DFT results

Compound, Space group, Functional, Result
Ba4SrPa3O12, Im-3m, r²SCAN, Drude plasma frequency 0.57 eV; RMS Fermi velocity 0.49 ×10⁵ m/s; figure of merit ρ0λ 80.2 ×10⁻¹⁶ Ω m²; spin polarization of the current 34 %
intermetallic Pd3Cu, "I4/mmm, #139", r²SCAN, Drude plasma frequency 4.83 eV; RMS Fermi velocity 3.53 ×10⁵ m/s; figure of merit ρ0λ 9.93 ×10⁻¹⁶ Ω m²; lowest Drude plasma frequency 4.24 eV; ħω_p (max) 5.11 eV; figure of merit ρλ along the optimal transport axis 9.12 ×10⁻¹⁶ Ω m²
gold indium sulfide AuIn2S, "R-3m, #166", r²SCAN, Drude plasma frequency 5.20 eV; RMS Fermi velocity 8.67 ×10⁵ m/s; figure of merit ρ0λ 17.0 ×10⁻¹⁶ Ω m²; lowest Drude plasma frequency 5.04 eV; ħω_p (max) 5.28 eV; figure of merit ρλ along the optimal transport axis 16.6 ×10⁻¹⁶ Ω m²
ordered YSb0.2As0.8, "I4/m, #87", r2SCAN+rVV10, Drude plasma frequency 1.96 eV; RMS Fermi velocity 6.55 ×10⁵ m/s; figure of merit ρ0λ 84.9 ×10⁻¹⁶ Ω m²; lowest Drude plasma frequency 1.95 eV; ħω_p (max) 1.97 eV; figure of merit ρλ along the optimal transport axis 84.1 ×10⁻¹⁶ Ω m²
rubidium zinc beryllium fluoride Rb2Zn3BeF12, "R-3m, #166", r²SCAN, Drude plasma frequency 1.28 eV; RMS Fermi velocity 1.82 ×10⁵ m/s; figure of merit ρ0λ 59.0 ×10⁻¹⁶ Ω m²; lowest Drude plasma frequency 1.27 eV; ħω_p (max) 1.30 eV; figure of merit ρλ along the optimal transport axis 54.2 ×10⁻¹⁶ Ω m²
lutetium niobium oxide Lu2Nb2O7, "Fd-3m, #227", r²SCAN, Drude plasma frequency 0.37 eV; RMS Fermi velocity 1.48 ×10⁵ m/s; figure of merit ρ0λ 575 ×10⁻¹⁶ Ω m²
Hg3Tl6SeS2, "C2/m, #12", r2SCAN+rVV10, Drude plasma frequency 2.71 eV; RMS Fermi velocity 6.79 ×10⁵ m/s; figure of merit ρ0λ 48.2 ×10⁻¹⁶ Ω m²; lowest Drude plasma frequency 2.56 eV; ħω_p (max) 2.97 eV; figure of merit ρλ along the optimal transport axis 41.1 ×10⁻¹⁶ Ω m²
lithium manganese chloride Li3Mn2Cl8, "C2/m, #12", r2SCAN+U, Drude plasma frequency 1.02 eV; RMS Fermi velocity 1.32 ×10⁵ m/s; figure of merit ρ0λ 68.0 ×10⁻¹⁶ Ω m²; lowest Drude plasma frequency 0.72 eV; ħω_p (max) 1.29 eV; figure of merit ρλ along the optimal transport axis 44.8 ×10⁻¹⁶ Ω m²